According to DFT (PBEsol), In4Al2AsSb5 in P3m1, no. 156 (-2% biaxial strain in the (0001) plane) (remark: without LO-TO splitting) has a highest zone-center phonon of 318 cm-1.
At the rSCAN level, TaAuAl in I4mm, no. 107 shows a density of states within about 0.2 eV of the Fermi level of 0.515 states/eV per atom and a mean Fermi velocity of 4.241 10⁵ m/s.